Calculated properties

| formula | space group | case | functional | density of states within about 0.4 eV of the Fermi energy [states/eV per atom] |
|---|---|---|---|---|
| Y2Pt9Sb | P4/mmm | As substituting for Sb, 1 in 4 | DFT-r2SCAN | 0.464 |
| Ge4 Sc3 | Cmcm | Ge_Sc^{0} defect (8-fold site), supercell size: 42 atoms | r2SCAN+rVV10 | 0.354 |